{"compound": "TaNbO", "space_group": "P4mm", "method": "rVV10", "calculated band gap [eV]": 0.0}
{"compound": "MgAu5Ag2", "space_group": "I4/mmm", "system": "-1.5% biaxial strain in the (100) plane", "method": "DFT-r2SCAN", "calculated band gap [eV]": 0.0}
{"compound": "trigonal Zr2PdAu3Al2", "space_group": "P3m1, no. 156", "method": "HSEsol", "calculated band gap [eV]": 0.0}
{"compound": "orthorhombic Ag2CdTiSSe3", "space_group": "Amm2, no. 38", "method": "DFT-HSE06", "calculated band gap [eV]": 1.1}
{"compound": "orthorhombic CBr2Se4", "space_group": "Pna21, no. 33", "method": "DD-r2SCANH", "calculated band gap [eV]": 2.8}
{"compound": "monoclinic Ge3Sn3Si2", "space_group": "Cm, no. 8", "method": "DFT-HSE06", "calculated band gap [eV]": 0.7}
{"compound": "triclinic K2In2IBr5", "space_group": "P1, no. 1", "method": "evGW0@r2SCAN", "calculated band gap [eV]": 2.4}
{"compound": "triclinic C7H6ClNO2", "space_group": "P-1, no. 2", "system": "at 4.5 GPa", "method": "HSE06+D3", "calculated band gap [eV]": 4.4}
{"compound": "triclinic C7H7FO4", "space_group": "P-1, no. 2", "method": "r2SCAN+D4", "calculated band gap [eV]": 2.9}
{"compound": "monoclinic Ge2PbC2", "space_group": "C2/m, no. 12", "method": "DFT (LDA)", "calculated band gap [eV]": 0.0}
{"compound": "hexagonal CsRbNiC2", "space_group": "P-6m2, no. 187", "method": "MS0", "calculated band gap [eV]": 0.9}
{"compound": "trigonal Ag2InGaO4", "space_group": "P312, no. 149", "method": "M06-HF", "calculated band gap [eV]": 9.5}
{"compound": "triclinic C8H9NOS", "space_group": "P-1, no. 2", "method": "r2SCAN+D3(BJ)", "calculated band gap [eV]": 3.7}
{"compound": "rhombohedral AlGa", "space_group": "R-3m, no. 166", "system": "-1% biaxial strain in the (0001) plane", "method": "DFT-HSE06", "calculated band gap [eV]": 0.0}
{"compound": "Sc3VHf3N8", "space_group": "R-3m", "method": "DFT-r2SCAN", "calculated band gap [eV]": 0.0}
{"compound": "tetragonal bismuth oxyselenide (Bi2O2Se)", "space_group": "I4/mmm, no. 139", "system": "-1.5% uniaxial strain along [100]", "method": "DFT-HSE06", "calculated band gap [eV]": 1.1}